Simulation summary

With r²SCAN ΔSCF on r²SCAN+rVV10 geometries, we obtain for a surface O atom (bonded to 2 Hf, and to Zr of the adsorbate; 0.2 Å below the adsorbate-free surface's top heavy atom) beside intact adsorbed ZrCl4 on fluorinated monoclinic HfO2(001), with 7.6 bridging F per nm² (coverage 0.95 per nm²) (remark: its lab check passed, but had no case like this; one of several forms of this termination; the surface is metastable, as it has a lower form) an O 1s BE (vs. E_vac of the adsorbate-free surface, one-point calibration to experiment) of 536.50 eV, an oxygen 1s core-electron binding energy shift (ΔCEBE) from the same level in the substrate of 0.06 eV, an O 1s initial-state shift vs. the substrate line of -0.06 eV and a final-state contribution to the O 1s core-level shift relative to the substrate peak of 0.12 eV.

With r²SCAN ΔSCF on r²SCAN+rVV10 geometries, we obtain for a surface O atom (bonded to H and 2 Al; donating an H bond to O; 3.4 Å below the adsorbate-free surface's top heavy atom) beside intact adsorbed Hf(MeCp)2Me(OMe) on non-crystalline Al2O3 carrying 7.2 OH per nm² of surface (coverage 0.45 per nm²) (remark: its lab check passed, but had no case like this; one small patch, and a learned potential made the glass; the surface is metastable, as it has a lower form; a bond of the surface opens) an O 1s BE (vs. E_vac of the adsorbate-free surface, one-point calibration to experiment) of 536.81 eV, an oxygen 1s core-electron binding energy shift (ΔCEBE) from the same level in the substrate of 0.78 eV, an O 1s initial-state shift vs. the substrate line of 0.38 eV and a final-state contribution to the O 1s core-level shift relative to the substrate peak of 0.40 eV.